* BaCa7 (space group Fm-3m): DFT (r2SCAN) unscreened plasma frequency 1.71 eV, Fermi velocity vF (rms) 2.44 ×10⁵ m/s, λ × ρ0 45.3 ×10⁻¹⁶ Ω m²
* Ca2IrPd3As4 (space group P-4m2): DFT (r2SCAN) unscreened plasma frequency 3.73 eV, Fermi velocity vF (rms) 4.62 ×10⁵ m/s, λ × ρ0 18.2 ×10⁻¹⁶ Ω m², smallest intraband plasma frequency 3.04 eV, largest intraband plasma frequency 4.03 eV, resistivity–mean free path product along the best axis 15.3 ×10⁻¹⁶ Ω m²
* AgZn3Ga (space group Cmcm): DFT (r2SCAN) unscreened plasma frequency 6.98 eV, Fermi velocity vF (rms) 12.3 ×10⁵ m/s, λ × ρ0 13.0 ×10⁻¹⁶ Ω m², smallest intraband plasma frequency 6.24 eV, largest intraband plasma frequency 7.45 eV, resistivity–mean free path product along the best axis 11.4 ×10⁻¹⁶ Ω m²
* Ru2ZrAl (space group P4/mmm): DFT (r2SCAN) unscreened plasma frequency 5.23 eV, Fermi velocity vF (rms) 5.67 ×10⁵ m/s, λ × ρ0 11.0 ×10⁻¹⁶ Ω m², smallest intraband plasma frequency 4.72 eV, largest intraband plasma frequency 6.11 eV, resistivity–mean free path product along the best axis 8.66 ×10⁻¹⁶ Ω m²
* ScAsTe (space group P4/nmm): DFT (r2SCAN) unscreened plasma frequency 4.91 eV, Fermi velocity vF (rms) 7.74 ×10⁵ m/s, λ × ρ0 18.3 ×10⁻¹⁶ Ω m², smallest intraband plasma frequency 2.39 eV, largest intraband plasma frequency 5.77 eV, resistivity–mean free path product along the best axis 14.1 ×10⁻¹⁶ Ω m²
* Ag3AuZn4 (space group I4/mmm): DFT (r2SCAN) unscreened plasma frequency 8.84 eV, Fermi velocity vF (rms) 14.1 ×10⁵ m/s, λ × ρ0 9.11 ×10⁻¹⁶ Ω m², smallest intraband plasma frequency 8.69 eV, largest intraband plasma frequency 8.92 eV, resistivity–mean free path product along the best axis 8.87 ×10⁻¹⁶ Ω m²
* AgZn3Ga4 (space group C2/m): DFT (r2SCAN) unscreened plasma frequency 8.07 eV, Fermi velocity vF (rms) 12.0 ×10⁵ m/s, λ × ρ0 9.63 ×10⁻¹⁶ Ω m², smallest intraband plasma frequency 5.89 eV, largest intraband plasma frequency 9.44 eV, resistivity–mean free path product along the best axis 7.36 ×10⁻¹⁶ Ω m²
* MnRh6Zn (space group P4/mmm): DFT (r2SCAN) unscreened plasma frequency 4.19 eV, Fermi velocity vF (rms) 2.97 ×10⁵ m/s, λ × ρ0 9.37 ×10⁻¹⁶ Ω m², smallest intraband plasma frequency 4.17 eV, largest intraband plasma frequency 4.23 eV, resistivity–mean free path product along the best axis 9.28 ×10⁻¹⁶ Ω m²
* Mg14GaSn (space group P4/mmm): DFT (r2SCAN) unscreened plasma frequency 6.44 eV, Fermi velocity vF (rms) 9.61 ×10⁵ m/s, λ × ρ0 12.0 ×10⁻¹⁶ Ω m², smallest intraband plasma frequency 6.33 eV, largest intraband plasma frequency 6.67 eV, resistivity–mean free path product along the best axis 11.4 ×10⁻¹⁶ Ω m²
* Ta2PdPt6 (space group C2/m): DFT (r2SCAN) unscreened plasma frequency 3.21 eV, Fermi velocity vF (rms) 3.63 ×10⁵ m/s, λ × ρ0 18.6 ×10⁻¹⁶ Ω m², smallest intraband plasma frequency 2.92 eV, largest intraband plasma frequency 3.42 eV, resistivity–mean free path product along the best axis 15.7 ×10⁻¹⁶ Ω m²
* AgAl3 (space group P-1): DFT (r2SCAN) unscreened plasma frequency 8.21 eV, Fermi velocity vF (rms) 11.3 ×10⁵ m/s, λ × ρ0 8.69 ×10⁻¹⁶ Ω m², smallest intraband plasma frequency 7.83 eV, largest intraband plasma frequency 8.80 eV, resistivity–mean free path product along the best axis 7.74 ×10⁻¹⁶ Ω m²
* TaNbMo (space group Fmm2): DFT (r2SCAN) unscreened plasma frequency 7.55 eV, Fermi velocity vF (rms) 6.63 ×10⁵ m/s, λ × ρ0 6.17 ×10⁻¹⁶ Ω m², smallest intraband plasma frequency 7.04 eV, largest intraband plasma frequency 8.35 eV, resistivity–mean free path product along the best axis 5.03 ×10⁻¹⁶ Ω m²
* Ca2Pd5Zn2Ga (space group P4/mbm): DFT (r2SCAN) unscreened plasma frequency 4.31 eV, Fermi velocity vF (rms) 6.47 ×10⁵ m/s, λ × ρ0 18.1 ×10⁻¹⁶ Ω m², smallest intraband plasma frequency 3.63 eV, largest intraband plasma frequency 5.43 eV, resistivity–mean free path product along the best axis 12.5 ×10⁻¹⁶ Ω m²
* Ni2SbAs3 (space group Pm): DFT (r2SCAN) unscreened plasma frequency 4.15 eV, Fermi velocity vF (rms) 5.50 ×10⁵ m/s, λ × ρ0 16.7 ×10⁻¹⁶ Ω m², smallest intraband plasma frequency 3.49 eV, largest intraband plasma frequency 4.83 eV, resistivity–mean free path product along the best axis 13.6 ×10⁻¹⁶ Ω m²
* Cu2AgZn3 (space group P4/mmm): DFT (r2SCAN) unscreened plasma frequency 9.03 eV, Fermi velocity vF (rms) 13.4 ×10⁵ m/s, λ × ρ0 8.27 ×10⁻¹⁶ Ω m², smallest intraband plasma frequency 8.69 eV, largest intraband plasma frequency 9.20 eV, resistivity–mean free path product along the best axis 7.79 ×10⁻¹⁶ Ω m²
* ZrAsSe (space group Immm): DFT (r2SCAN) unscreened plasma frequency 1.35 eV, Fermi velocity vF (rms) 3.39 ×10⁵ m/s, λ × ρ0 106 ×10⁻¹⁶ Ω m², smallest intraband plasma frequency 0.68 eV, largest intraband plasma frequency 2.05 eV, resistivity–mean free path product along the best axis 49.5 ×10⁻¹⁶ Ω m²